Simulation summary

crystal  case  functional  remark  result
amorphous InGaZnO_x (In/Ga/Zn molar ratio 2/3/1)  O atom (of a hydroxyl; neighbours Zn at 1.97 Å (which has 4 O), In at 2.14 Å (5 O), In at 2.55 Å (6 O); H at 0.974 Å; 0.97 Å from the defect) at interstitial H (charge +1; as a hydroxyl; nearest metals Zn at 2.3 Å, Ga at 2.6 Å, In at 2.6 Å, In at 2.7 Å and Ga at 2.9 Å)  r2SCAN with half a core hole  such values missed their lab check; a learned potential made the glass  defect-induced shift of the same atom's O K-edge onset 2.40 eV; O K-edge absorption centroid shift relative to the same atom without the defect 1.55 eV
amorphous InGaZnO_x (In/Ga/Zn molar ratio 1/2/1)  O atom (of those within 4 Å) whose 1s level changes most at an O vacancy (charge 0)  r2SCAN with half a core hole  such values missed their lab check; a learned potential made the glass; some sites include a lasting rearrangement of the glass  site-averaged O K-edge onset shift ΔE_onset (32 sites, relative to the same atom in the defect-free cell) -0.31 eV; lowest value over 32 sites of the oxygen K-edge X-ray absorption onset shift, referenced to the same atom without the defect -1.21 eV; O K-edge absorption onset shift relative to the same atom without the defect, maximum over 32 sites 0.28 eV; O K-edge onset shift std. dev. (1σ, 32 sites) 0.34 eV; O K-edge onset shift relative to the same atom without the defect, averaged over the 7 sites bonded to 2 Ga and 1 Zn -0.13 eV; O K-edge onset shift relative to the same atom without the defect, averaged over the 3 sites bonded to 2 In and 1 Ga -0.40 eV
reduced-density amorphous InGaZnO4 (ρ = 5.24 g cm⁻³)  O atom (neighbours Ga at 1.86 Å (which has 3 O), Zn at 1.99 Å (4 O), In at 2.09 Å (5 O); 2.78 Å from the defect) at an O vacancy (charge 0; the missing O was bonded to 2 Ga and 1 Zn; nearest metals Ga at 1.3 Å, Ga at 1.5 Å, Zn at 3.1 Å, Ga at 3.9 Å and In at 3.9 Å)  LAK with a full core hole on r2SCAN geometries  such values missed their lab check; a learned potential made the glass  defect-induced shift of the same atom's O K-edge onset -0.43 eV; O K-edge absorption centroid shift relative to the same atom without the defect -0.08 eV
amorphous oxide of In and Zn in the atomic ratio 2:1  O atom (neighbours Zn at 2.17 Å (which has 5 O), In at 2.27 Å (5 O), In at 2.28 Å (5 O), In at 2.30 Å (5 O), In at 2.31 Å (6 O); 2.33 Å from the defect) at an O vacancy (charge 0; the missing O was bonded to 3 In; nearest metals In at 1.7 Å, In at 2.3 Å, In at 2.5 Å, In at 3.0 Å and In at 3.2 Å)  r2SCAN with half a core hole  such values missed their lab check; a learned potential made the glass; the structure isn't a minimum in HSE06  defect-induced shift of the same atom's O K-edge onset -0.30 eV; O K-edge absorption centroid shift relative to the same atom without the defect -0.15 eV
amorphous InGaZnO_x (In/Ga/Zn molar ratio 5/1/3)  O atom (neighbours Zn at 1.99 Å (which has 3 O), In at 2.13 Å (5 O), In at 2.25 Å (6 O), In at 2.41 Å (5 O); 2.51 Å from the defect) at an O vacancy (charge 0; the missing O was bonded to 2 In and 2 Zn; nearest metals Zn at 1.6 Å, Zn at 1.7 Å, In at 2.0 Å, In at 2.3 Å and Ga at 3.3 Å)  r2SCAN with a full core hole  such values missed their lab check; a learned potential made the glass; the structure isn't a minimum in HSE06  defect-induced shift of the same atom's O K-edge onset -0.58 eV; O K-edge absorption centroid shift relative to the same atom without the defect -0.17 eV